We ran r²SCAN on Mo substituting for Sc at the Σ5 (210)[001] symmetric tilt grain boundary in L12 Al3Sc (0.89 solute atoms per nm²) and found that its shortest Mo-Al distance is 2.65 Å and its expansion normal to the boundary, relative to the clean one is 0.02 Å.
We ran r²SCAN on Mo substituting for Al at the (101)[010] symmetric tilt grain boundary in θ-CuAl2 (1.08 solute atoms per nm²) (remark: a lower structure of the clean boundary exists) and found that its shortest Mo-Al distance is 2.60 Å, its shortest Mo-Cu distance is 2.82 Å and its expansion normal to the boundary, relative to the clean one is 0.00 Å.